DFT results

Task: estimate the r²SCAN+rVV10 result for a surface O atom (bonded to W of the adsorbate; accepting an H bond from O; 2.6 Å above the adsorbate-free surface's top heavy atom) beside reacted WF6 (split into F5OW (with O from the slab, with no bond to the surface) and F (on Mg)) on MgO(111) after surface hydroxylation, with 13.1 OH/nm² in bridging positions (θ = 1.09 nm⁻²) (remark: other products may be lower).
Answer: O(surface)-W(adsorbate) bond distance 1.73 Å and H···A contact length of the accepted hydrogen bond (D = O) 1.62 Å